Computed values

1. hydroxylated monoclinic HfO2(-111) surface with 2.3 terminal and 2.3 bridging OH groups per nm², inhibitor layer of butanethiol (bound by BuSH + OH* → C4H9S* + H2O), 1.31 nm² periodic slab, molecular surface concentration 0.8 nm⁻²: r2SCAN+rVV10 van der Waals footprint of the molecules as a fraction of the surface area 0.25, largest opening diameter 8.1 Å, average layer height above the surface, taken at the molecules' uppermost atoms 3.0 Å